DFT results

Li_Hf in monoclinic HfO2 (P21/c) (total magnetic moment 1 μB for q = -2 and 0 μB for q = -3) was studied in HSE06 hybrid DFT (remark: one charge is never the lowest (negative U)), where its (2-/3-) triple acceptor level above the valence band equals 1.40 eV and its (2-/3-) triple acceptor level below the conduction band equals 4.32 eV.
Within r2SCAN meta-GGA, W on Ga's site in InGaZnO4 (P2/m) (with its cations ordered, net spin 0 μB at charge +3 and 1 μB at charge +2) (remark: such energies were too low in their lab check) is found to have a vertical defect-to-conduction-band transition energy, initial charge +2 of 1.29 eV and a vertical emission energy for radiative capture of a hole by the defect in charge state +2 of 0.50 eV.
Within a collision-limit estimate on ωB97M(2)//PBE0-D3(BJ), the gas-phase reaction [SnCl2]2 → 2 SnCl2 (remark: not checked against measurements) is found to have an upper limit of log10 k∞ (k∞ in s⁻¹) at 200 °C of 6.4, an upper limit of log10 k∞ (k∞ in s⁻¹) at 300 °C of 8.5 and an upper limit of log10 k∞ (k∞ in s⁻¹) at 400 °C of 10.0.
a rearranged form of bare β-Ga2O3(010), after adsorbing 10.2 H per nm² (1.37 nm² cell) was studied in r2SCAN+rVV10 (remark: a rebuilt layer, which a real surface needn't reach), where its number of back bonds broken in the simulation cell equals 14.
The reaction FC6H4NH2 → C6H5FN* + H* (by C-H scission) on bare Ru(0001) (1.01 nm² cell) was studied in r2SCAN+rVV10, where its C–H separation at the saddle point for the bond that breaks equals 1.66 Å, its lower limit of the transition-state imaginary frequency equals 936 cm-1 and its ZPE(TS) − ZPE(separated reactants) equals -0.22 eV.
Within optB88-vdW//r2SCAN+rVV10, the reaction O-H* + MoF6 → O-MoF5* + HF on amorphous MoO3 with 4.1 OH per nm² (a model of molybdenum's native oxide) (1.46 nm² cell) (remark: not checked against measurements; one patch of a glass that a learned potential made) is found to have a reaction energy between isolated reactants and isolated products of -0.06 eV.
Within transition-state theory on r2SCAN+rVV10 with PBEsol's prefactor, isolated Ru_ad on Ti(0001) (biaxial tension, ε = 1.5%) (remark: not checked against measurements) is found to have a single-path hopping rate in the most favourable direction at 25 °C of 1.3e+09 s⁻¹, a single-path hopping rate in the most favourable direction at 100 °C of 6e+09 s⁻¹, a single-path hopping rate in the most favourable direction at 250 °C of 3.3e+10 s⁻¹ and a single-path hopping rate in the most favourable direction at 400 °C of 8.7e+10 s⁻¹.
Within ωB97M-V//PBE0-D3(BJ), the gas-phase reaction SnMe(NMe2)3 + HF → SnF(NMe2)3 + CH4 (remark: not checked against measurements; the barrier from the reactants' complex may be much higher) is found to have an enthalpy of activation at 298 K (one step, relative to separated reactants) of 84.3 kJ mol⁻¹, a GTS − ΣG(separated reactants) at 298 K and 1 bar, one step of 131 kJ mol⁻¹, a GTS − ΣG(separated reactants) at 500 K and 1 bar, one step of 162 kJ mol⁻¹ and a GTS − ΣG(separated reactants) at 700 K and 1 bar, one step of 193 kJ mol⁻¹.
Within scalar-relativistic PBE0, an isolated pair of neutral Kr and Xe atoms (lowest electronic state found, head-on collision, by centre-of-mass energy) (remark: the same calculation in r2SCAN missed its lab check on noble gases' repulsion below 80 eV) is found to have a minimum approach distance at an energy of 1000 eV of 0.696 Å and a minimum approach distance at an energy of 3000 eV of 0.4875 Å.
The reaction AsH3(g) → AsH2* + H* (dissociative adsorption; AsH2 goes to the Si atom and H to the Ge atom) at two bonded surface atoms (bare Si and bare Ge) on otherwise hydrogen-terminated Si(110) surface (periodic surface cell, 1.25 nm²) was studied in HSE06-D3(BJ)//r2SCAN+rVV10 with a CCSD(T) cluster correction (remark: r2SCAN+rVV10 missed its lab check on barriers), where its activation energy with respect to the adsorbed reactant equals 0.73 eV, its apparent activation energy (TS relative to the separated reactants) equals -0.10 eV and its activation energy for the back reaction equals 2.12 eV.
Within B3LYP-D4/C-PCM, the breaking of the silicon-silicon bond in SiH2(OH)-SiH(SiH3)2 (a molecular model of silicon) by the OH⁻ ion in water (reactants plus 3 explicit H2O, etchant conc. 1 M, direct non-adduct route) (remark: this method missed its lab check) is found to have a free-energy increase ΔG at 25 °C between the two states identified by ωB97M-V as setting the barrier of 82.6 kJ mol⁻¹.
Within harmonic transition-state theory on RPBE//rev-vdW-DF2, SiH2OH* → SiHOH* + H* on Mo(110) is found to have a log10 of the rate constant of the forward reaction in s⁻¹ at 200 °C of 12.8, a log10 of the rate constant of the forward reaction in s⁻¹ at 300 °C of 12.9, a log10 of the rate constant of the forward reaction in s⁻¹ at 400 °C of 13.0 and a common logarithm of the rate constant of the back reaction in s⁻¹ per site, at 300 °C and unit coverages of 8.7.
Within ωB97M-V/SMD//B3LYP-D4, the aqueous-phase oxidation of SiH2(OH)-SiF3 (a model cluster for silicon) by HO2⁻ at the Si-Si bond (extra explicit H2O: 3, etchant: 1 mol/L, path: alternative to lowest found, mechanism: multistep oxidation) (remark: this method missed its lab check) is found to have a Δ‡G at 25 °C (greatest increase from the reactants or any preceding local minimum) of 37.5 kJ mol⁻¹.
The etch step (*Si)SiF3 + HF(g) → *SiH + SiF4(g) (HF breaking the last Si-Si back bond; once the site has reacted with 2 HF) on H-terminated Si(110) (one H per surface Si atom) (supercell cross-section 1.25 nm²) was studied in r2SCAN+rVV10 (remark: this method missed its lab check on barriers), where its reaction barrier measured from the adsorbed initial state equals 1.54 eV and its E(TS) − E(separated reactants) equals 1.31 eV.
Within rev-vdW-DF2, the reaction Ir(EtCp)(CO)2* + O* → Ir(cyclo[C(CHCH3)CHCHCHCH])(CO)2* + OH* on Ir(111) (remark: this method puts whole depositions too far uphill) is found to have a ΔE of reaction with adsorbates at infinite separation of -0.40 eV.
Within transition-state theory on rev-vdW-DF2//r2SCAN+rVV10, MoCl5 adsorbed on Cu2O(100) with 5.6 bridging OH per nm² (a model of copper's native oxide) (1.43 nm² cell) (remark: not checked against measurements; an electron probably moves on adsorption; includes a rearrangement of the surface) is found to have a molecular desorption activation energy from the local Arrhenius slope at 250 °C of 1.76 eV, a log10 k_des (k_des in s⁻¹) for desorption of the intact molecule at 150 °C of -3.4, a log10 k_des (k_des in s⁻¹) for desorption of the intact molecule at 250 °C of 0.6, a log10 k_des (k_des in s⁻¹) for desorption of the intact molecule at 350 °C of 3.3 and a log10 k_des (k_des in s⁻¹) for desorption of the intact molecule at 450 °C of 5.2.
A surface Ti atom (bonded to 3 O, and to 2 Cl of the adsorbate; 1.0 Å above the adsorbate-free surface's top heavy atom) beside reacted Cl2 (split into 2 × Cl (on Ti)) on O/TiN(111) (1 ML in bulk-continuation N sites, 1/3 of the O present as OH) (θ = 1.08 nm⁻²) was studied in r2SCAN on r2SCAN+rVV10 geometries (remark: an idealized termination; other products may be lower), where its ground-state Bader charge of Ti equals 2.15 e and its Bader charge of Ti with the core hole (hole charge included) equals 1.78 e.
Within PBE0-D3(BJ) on r2SCAN+rVV10 geometries, one HF molecule in amorphous SiO2 with one OH group to six Si (modelled as Si36O75H6) (at one cell's lowest site, centred 2.06 Å from the nearest atom of the undisturbed glass, closest contact H to O 1.59 Å) (remark: not checked against measurements; the glass is a bond-switching model) is found to have a gas insertion energy E_ins (w.r.t. the free gas, negative for binding) of -0.61 eV.
N_i in cubic AsIn (F-43m) was studied in r2SCAN+rVV10 with HSE06 band edges (remark: a lower state may be missing; spin-orbit coupling matters here, and is left out; this method missed its lab check), where its (+/0) donor level above the valence band equals 0.29 eV and its (+/0) donor level below the conduction band equals 0.14 eV.
Within harmonic transition-state theory on rev-vdW-DF2, the dissociation of an adsorbed C6 chain into 2 adsorbed CCC fragments on the Rh(111) surface (chain-C6: a chain of bare carbon atoms) (remark: this method missed its lab check on barriers; the surface itself rearranges) is found to have a log10 of the rate constant of the forward reaction in s⁻¹ at 200 °C of -4.5, a log10 of the rate constant of the forward reaction in s⁻¹ at 300 °C of -1.6, a log10 of the rate constant of the forward reaction in s⁻¹ at 400 °C of 0.4 and a common logarithm of the rate constant of the back reaction in s⁻¹ per site, at 300 °C and unit coverages of 1.2.
gaseous Si2H5(NiPr2)⁻ (doublet, anion of: (diisopropylamino)disilane) was studied in ωB97X-D3(BJ) (remark: the ion is at best metastable), where its lowest Hirshfeld group spin population ρs(CH3) equals 0.00, its max. Hirshfeld spin population per CH3 group equals 0.02, its lowest Hirshfeld group spin population ρs(CH) equals 0.01, its max. Hirshfeld spin population per CH group equals 0.02, its spin population (Hirshfeld) of the nitrogen atom equals 0.09 and its Hirshfeld spin population on the SiH2 group equals 0.34.
Within HSE06 hybrid DFT, polar orthorhombic (Pca21) ZrO2 with Ba on 9.38% of the cation sites and compensating vacancies on 4.69% of the O sites (cell and ions relaxed to zero stress, single Zr29Ba3O61 SQS cell, single-domain state, 1 along the long axis, 3 along P measured from the fluorite phase) (remark: not checked against measurements; the polar phase is strongly distorted) is found to have an elastic stiffness C11 of 255 GPa, an elastic stiffness C22 of 312 GPa, an elastic stiffness C33 of 326 GPa, an elastic stiffness C23 of 108 GPa, an elastic stiffness C13 of 84 GPa and an elastic stiffness C12 of 98 GPa.
Within RPBE//rev-vdW-DF2, AlH(N(CH3)3) adsorbed on Al-terminated θ-CuAl2(001) (remark: the same calculation in rev-vdW-DF2 missed its lab check) is found to have a ΔEf [Al(s), CH4(g), NH3(g), H2(g) reference] of 2.83 eV.
A Zn atom (bonded to 4 O at 1.92 to 1.99 Å) in amorphous In-Ga-Zn oxide (In:Ga:Zn = 5:1:3) (defect-free, quenched sample 1) was studied in LAK on r2SCAN geometries (remark: such values missed their lab check; a learned potential made the glass), where its electric quadrupole interaction constant C_Q(⁶⁷Zn) equals -18.8 MHz.
Cl on O's site in amorphous In-Ga-Zn oxide (In:Ga:Zn = 2:1:2) (at an O site originally bonded to Ga at 1.94 Å, Zn at 1.98 Å, Zn at 1.99 Å, In at 2.22 Å) was studied in HSE06 hybrid DFT (remark: a learned potential made the glass; not checked against measurements; one site in one model; in a larger cell the conduction band may take its electrons; includes a lasting rearrangement of the glass), where its (+/-) transition level below the conduction band equals -0.85 eV.
Within r2SCAN ΔSCF on r2SCAN+rVV10 geometries, a surface Ga atom (bonded to 3 As, and to O of the adsorbate; 0.4 Å below the adsorbate-free surface's top heavy atom) beside intact adsorbed acetylacetone (enol) on clean (110)-oriented GaAs surface (θ = 0.74 nm⁻²) (remark: its lab check passed, but had no case like this; its calibration, in a metal, may not carry over) is found to have a BE(Ga 2p3/2) relative to E_vac of the surface prior to adsorption (single-line experimental calibration) of 1122.02 eV.
Within optB88-vdW//PBE0-D3(BJ), the gas-phase reaction CH2CCHC(CH2)OH → CH2CCCCH2 + H2O (remark: the same calculation in ωB97M-V missed its lab check on main-group barriers) is found to have a ΔH‡ at 298 K for one step of 294.3 kJ mol⁻¹.
Within B2GP-PLYP-D3(BJ)//ωB97X-D3(BJ), the gas-phase dissociative electron attachment e⁻ + AlMe2(NHtBu) → AlMe(NHtBu) + CH3⁻ (remark: not checked against measurements) is found to have a thermodynamic energy threshold E_thr at 0 K of 3.51 eV.
the bcc Mo(110) / 7.5 F atoms per nm² / CsCl-type NiAl(110) junction (stacking from bottom to top, 9:6 coincidence cell, strain ≤ 2.5%, close-packed rows rotated by 16° from one crystal to the next) was studied in r2SCAN meta-GGA (remark: an idealized interface; a lower structure may exist), where its min. F-Al interatomic distance, d_min equals 1.76 Å, its min. F-Ni interatomic distance, d_min equals 2.84 Å and its min. F-Mo interatomic distance, d_min equals 2.19 Å.
Within r2SCAN + T-matrix and Boltzmann transport, Li on Al's site in alpha-Al2O3 (R-3c) (charge -2, no free-carrier scattering, 1e20 defects/cm³) (remark: this method missed its lab check on dopants that give free carriers; the defect's scattering is probably a little low) is found to have a 300 K lattice thermal conductivity k⊥c of 34.7 W/(m·K) and a lattice thermal conductivity along the c axis at 300 K of 36.4 W/(m·K).
A Ga atom (bonded to 4 O; 2.74 Å from the defect) at interstitial H (charge -1; as H on metal; nearest metals In at 1.8 Å, Ga at 2.7 Å, In at 2.8 Å, Ga at 2.9 Å and Ga at 3.1 Å) in amorphous In-Ga oxide (In:Ga = 1:1) was studied in r2SCAN meta-GGA (remark: such values missed their lab check; a learned potential made the glass; usually not the lowest form at this charge), where its quadrupole interaction constant C_Q of the ⁷¹Ga nucleus equals -17.8 MHz and its EFG asymmetry parameter η equals 0.72.
Within ωB97X-D3(BJ), the ligand redistribution In(CH3)3(g) + AlH(CH3)2(g) → InH(CH3)2(g) + Al(CH3)3(g) is found to have a bond length r(In–C) (reactant 1, reacting bond) of 2.15 Å, a Mayer bond order of the reacting In-C bond in the first reactant of 1.03, a q(In) (Hirshfeld, reactant 1) of 0.60 e, a separation between the Al and H atoms of the second reactant's reacting bond of 1.59 Å, a second-reactant Mayer bond order for the Al–H bond that undergoes reaction of 0.94 and a q(Al) (Hirshfeld, second reactant) of 0.55 e.